[r2SCAN+rVV10] wurtzite GaN alloyed with Y at 16.7% of the cation sites, (0001) film at +1% biaxial strain, one quasi-random Ga40Y8N48 cell: mean net Bader charge of Ga = 1.63 e, mean net Bader charge of Y = 2.00 e, mean net Bader charge of N = -1.70 e
[r2SCAN+rVV10] layered hexagonal (held flat) Ga0.75Sc0.25N with compensating vacancies on 2.08% of the cation sites and compensating vacancies on 2.08% of the N sites, stress-free, one quasi-random Ga35Sc12N47 cell: mean net Bader charge of Ga = 1.67 e, mean net Bader charge of Sc = 1.89 e, mean net Bader charge of N = -1.73 e
[r2SCAN+rVV10] wurtzite GaN alloyed with In at 16.7% of the cation sites, (0001) film at -3% biaxial strain, one quasi-random Ga40In8N48 cell: mean net Bader charge of Ga = 1.67 e, mean net Bader charge of In = 1.58 e, mean net Bader charge of N = -1.66 e
[r2SCAN+rVV10] layered hexagonal (held flat) GaN with Lu on 8.33% of the cation sites, clamped to the wurtzite phase's (0001) plane at -2% biaxial strain, one quasi-random Ga44Lu4N48 cell: mean net Bader charge of Ga = 1.65 e, mean net Bader charge of Lu = 1.99 e, mean net Bader charge of N = -1.68 e
[r2SCAN+rVV10] layered hexagonal (held flat) GaN with B on 16.7% of the cation sites, clamped to the wurtzite phase's (0001) plane at -2% biaxial strain, one quasi-random Ga40B8N48 cell: mean net Bader charge of Ga = 1.67 e, mean net Bader charge of B = 2.29 e, mean net Bader charge of N = -1.77 e
[r2SCAN+rVV10] B3 (zinc blende) GaN containing 12.5 at.% substitutional Zn (cation-site basis) and 4.17% compensating V_N (N-site basis), stress-free, one quasi-random Ga42Zn6N46 cell: mean net Bader charge of Ga = 1.64 e, mean net Bader charge of Zn = 1.04 e, mean net Bader charge of N = -1.63 e